compound, symmetry, system, theory, calculated band gap E_g in the photovoltaic cell [eV]
RuSbS, P21/c, "light: sun, lifetime: 1, gap: G0W0, bands: semilocal", "G0W0 from r²SCAN, with r²SCAN's spin-orbit correction", 1.34